According to PBEsol, a thin film exposing the (110) face of Cu8Sb (about 11 Å thick) has an average DOS within approximately ±0.2 eV of the Fermi level of 0.311 states/eV per atom.